Calculated properties

* monoclinic HfO₂, Hg-on-Hf substitution, charge -3, spin 1/2, about C1 symmetry, nucleus: Hf with 7 O at 2.06 to 2.21 Å, 3.89 Å from the atom with the most spin: hybrid DFT (HSE06) (remark: this charge is never the stable one; the isotropic part lacks core polarization) isotropic component of the ¹⁷⁷Hf hyperfine tensor 6.60 MHz, dipolar ¹⁷⁷Hf hyperfine coupling constant T (A∥ = a_iso + 2T) 0.67 MHz